Simulation summary

1. HfS2SnTe2 (P2/m, monoclinic), two-dimensional structure, 1-layer: rev-vdW-DF2 (remark: doubtful) work function φ 5.58 eV